{"formula": "RuCo2NiAl2", "sg": "P3m1", "case": "at 7.5 GPa", "xc": "r2SCAN+SOC", "average DOS within approximately ±0.2 eV of the Fermi level [states/eV per atom]": 0.552, "largest local spin magnetic moment μ_spin [Bohr magnetons]": 1.134, "maximum absolute m_orb over all atomic sites [Bohr magnetons]": 0.056}
{"formula": "Fe5Hg", "sg": "Cmmm", "xc": "DFT-r2SCAN", "average DOS within approximately ±0.2 eV of the Fermi level [states/eV per atom]": 0.603, "spin polarisation near the Fermi level [%]": -50.12, "largest local spin magnetic moment μ_spin [Bohr magnetons]": 2.875}
{"formula": "VP2S6", "sg": "R3", "xc": "DFT (LDA)", "average DOS within approximately ±0.2 eV of the Fermi level [states/eV per atom]": 0.587, "spin polarisation near the Fermi level [%]": 99.99, "largest local spin magnetic moment μ_spin [Bohr magnetons]": 1.036}
{"formula": "NiCuAl", "sg": "Imma", "xc": "DFT-HSE06", "average DOS within approximately ±0.2 eV of the Fermi level [states/eV per atom]": 0.358}